First-principles data

antiperovskite SnCa₃O [Pm-3m] by DFT-r2SCAN → 1D u_rms(Ca) at 0 K 0.052 Å, 1D u_rms(Sn) at 0 K 0.039 Å, 1D u_rms(O) at 0 K 0.059 Å
MgRb₂Te₂ [Ibam] by r²SCAN+rVV10 → 1D u_rms(Rb) at 0 K 0.058 Å, 1D u_rms(Mg) at 0 K 0.062 Å, 1D u_rms(Te) at 0 K 0.047 Å
melilite-type Be₂Dy₂GeO₇ by DFT-r2SCAN → 1D u_rms(Dy) at 0 K 0.030 Å, 1D u_rms(Be) at 0 K 0.057 Å, 1D u_rms(Ge) at 0 K 0.033 Å, 1D u_rms(O) at 0 K 0.053 Å
Zn₃LaAs₃ [Pnma] by DFT-r2SCAN → 1D u_rms(La) at 0 K 0.039 Å, 1D u_rms(Zn) at 0 K 0.049 Å, 1D u_rms(As) at 0 K 0.042 Å